{"formula": "Al4InNa3Rb8F24", "sg": "No. 221", "xc": "derived from HSE06, and from the study of self-trapping (r2SCAN, with the carrier's self-interaction removed), with any spin-orbit correction", "calculated energy gap, corrected for any spin-orbit coupling, minus the depth of the self-trapped hole (STH) state measured from the VBM [eV]": 1.84}
{"formula": "Dy10TiSi9O34", "sg": "Cm", "xc": "derived from HSE06, and from the study of self-trapping (r2SCAN, with the carrier's self-interaction removed), with any spin-orbit correction", "remark": "4f levels left out", "calculated energy gap, corrected for any spin-orbit coupling, minus the depth of the self-trapped hole (STH) state measured from the VBM [eV]": 0.97}
{"formula": "Ba6Ga12O25", "sg": "No. 5", "xc": "derived from HSE06, and from the study of self-trapping (r2SCAN, with the carrier's self-interaction removed), with any spin-orbit correction", "calculated energy gap, corrected for any spin-orbit coupling, minus the depth of the self-trapped hole (STH) state measured from the VBM [eV]": 1.83}
{"formula": "Ba6Ga10Al2O25", "sg": "No. 5", "xc": "derived from HSE06, and from the study of self-trapping (r2SCAN, with the carrier's self-interaction removed), with any spin-orbit correction", "calculated energy gap, corrected for any spin-orbit coupling, minus the depth of the self-trapped hole (STH) state measured from the VBM [eV]": 2.07}
{"formula": "CaNaHO", "sg": "No. 6", "xc": "derived from HSE06, and from the study of self-trapping (r2SCAN+rVV10, with the carrier's self-interaction removed), with any spin-orbit correction", "calculated energy gap, corrected for any spin-orbit coupling, minus the depth of the self-trapped hole (STH) state measured from the VBM [eV]": 3.03}
{"formula": "Dy16O23(O2)", "sg": "P1", "xc": "derived from HSE06, and from the study of self-trapping (r2SCAN, with the carrier's self-interaction removed), with any spin-orbit correction", "remark": "4f levels left out", "calculated energy gap, corrected for any spin-orbit coupling, minus the depth of the self-trapped hole (STH) state measured from the VBM [eV]": 2.79}
{"formula": "Na2Sr3O8", "sg": "No. 12", "xc": "derived from HSE06, and from the study of self-trapping (r2SCAN, with the carrier's self-interaction removed), with any spin-orbit correction", "calculated energy gap, corrected for any spin-orbit coupling, minus the depth of the self-trapped hole (STH) state measured from the VBM [eV]": 1.96}
{"formula": "CdCl2", "sg": "No. 164", "xc": "derived from HSE06+D3, and from the study of self-trapping (r2SCAN+rVV10, with the carrier's self-interaction removed), with any spin-orbit correction", "calculated energy gap, corrected for any spin-orbit coupling, minus the depth of the self-trapped hole (STH) state measured from the VBM [eV]": 2.83}
{"formula": "K4Ce3O7(O2)", "sg": "Cm", "xc": "derived from HSE06, and from the study of self-trapping (r2SCAN, with the carrier's self-interaction removed), with any spin-orbit correction", "calculated energy gap, corrected for any spin-orbit coupling, minus the depth of the self-trapped hole (STH) state measured from the VBM [eV]": 1.09}
{"formula": "GaNa3SiO5", "sg": "No. 33", "xc": "derived from HSE06, and from the study of self-trapping (r2SCAN, with the carrier's self-interaction removed), with any spin-orbit correction", "calculated energy gap, corrected for any spin-orbit coupling, minus the depth of the self-trapped hole (STH) state measured from the VBM [eV]": 2.55}
{"formula": "BiAs3O9", "sg": "No. 9", "xc": "derived from HSE06, and from the study of self-trapping (r2SCAN, with the carrier's self-interaction removed), with any spin-orbit correction", "calculated energy gap, corrected for any spin-orbit coupling, minus the depth of the self-trapped hole (STH) state measured from the VBM [eV]": 2.87}
{"formula": "Na12Nb4O17", "sg": "No. 8", "xc": "derived from HSE06, and from the study of self-trapping (r2SCAN, with the carrier's self-interaction removed), with any spin-orbit correction", "calculated energy gap, corrected for any spin-orbit coupling, minus the depth of the self-trapped hole (STH) state measured from the VBM [eV]": 2.09}
{"formula": "K2TiO4", "sg": "No. 15", "xc": "derived from HSE06, and from the study of self-trapping (r2SCAN, with the carrier's self-interaction removed), with any spin-orbit correction", "calculated energy gap, corrected for any spin-orbit coupling, minus the depth of the self-trapped hole (STH) state measured from the VBM [eV]": 2.06}
{"formula": "Rb6SbTe5O11F7", "sg": "No. 2", "xc": "derived from HSE06, and from the study of self-trapping (r2SCAN+rVV10, with the carrier's self-interaction removed), with any spin-orbit correction", "calculated energy gap, corrected for any spin-orbit coupling, minus the depth of the self-trapped hole (STH) state measured from the VBM [eV]": 1.54}
{"formula": "Ba3Hf2O6(O2)", "sg": "C2/m", "xc": "derived from HSE06, and from the study of self-trapping (r2SCAN, with the carrier's self-interaction removed), with any spin-orbit correction", "calculated energy gap, corrected for any spin-orbit coupling, minus the depth of the self-trapped hole (STH) state measured from the VBM [eV]": 2.45}
{"formula": "CsNO2", "sg": "P3121", "xc": "derived from HSE06, and from the study of self-trapping (r2SCAN, with the carrier's self-interaction removed), with any spin-orbit correction", "calculated energy gap, corrected for any spin-orbit coupling, minus the depth of the self-trapped hole (STH) state measured from the VBM [eV]": 1.38}
{"formula": "CeNa2O3", "sg": "No. 15", "xc": "derived from HSE06, and from the study of self-trapping (r2SCAN, with the carrier's self-interaction removed), with any spin-orbit correction", "calculated energy gap, corrected for any spin-orbit coupling, minus the depth of the self-trapped hole (STH) state measured from the VBM [eV]": 2.91}
{"formula": "RbIn(CO3)(OH)2", "sg": "No. 63", "xc": "derived from HSE06, and from the study of self-trapping (r2SCAN+rVV10, with the carrier's self-interaction removed), with any spin-orbit correction", "calculated energy gap, corrected for any spin-orbit coupling, minus the depth of the self-trapped hole (STH) state measured from the VBM [eV]": 3.26}
{"formula": "K2SbAsF10", "sg": "P-1", "xc": "derived from HSE06, and from the study of self-trapping (r2SCAN+rVV10, with the carrier's self-interaction removed), with any spin-orbit correction", "calculated energy gap, corrected for any spin-orbit coupling, minus the depth of the self-trapped hole (STH) state measured from the VBM [eV]": 1.80}
{"formula": "KLiCuPO4", "sg": "P1", "xc": "derived from HSE06, and from the study of self-trapping (r2SCAN, with the carrier's self-interaction removed), with any spin-orbit correction", "calculated energy gap, corrected for any spin-orbit coupling, minus the depth of the self-trapped hole (STH) state measured from the VBM [eV]": 1.20}
{"formula": "Ga3RbF8", "sg": "No. 129", "xc": "derived from HSE06, and from the study of self-trapping (r2SCAN+rVV10, with the carrier's self-interaction removed), with any spin-orbit correction", "calculated energy gap, corrected for any spin-orbit coupling, minus the depth of the self-trapped hole (STH) state measured from the VBM [eV]": 1.56}
{"formula": "Na2ZnSiO4", "sg": "Pc", "xc": "derived from HSE06, and from the study of self-trapping (r2SCAN, with the carrier's self-interaction removed), with any spin-orbit correction", "calculated energy gap, corrected for any spin-orbit coupling, minus the depth of the self-trapped hole (STH) state measured from the VBM [eV]": 3.36}
{"formula": "NaKSbAsF10", "sg": "No. 1", "xc": "derived from HSE06, and from the study of self-trapping (r2SCAN+rVV10, with the carrier's self-interaction removed), with any spin-orbit correction", "calculated energy gap, corrected for any spin-orbit coupling, minus the depth of the self-trapped hole (STH) state measured from the VBM [eV]": 0.83}
{"formula": "S4O11", "sg": "No. 1", "xc": "derived from HSE06, and from the study of self-trapping (r2SCAN+rVV10, with the carrier's self-interaction removed), with any spin-orbit correction", "calculated energy gap, corrected for any spin-orbit coupling, minus the depth of the self-trapped hole (STH) state measured from the VBM [eV]": 1.58}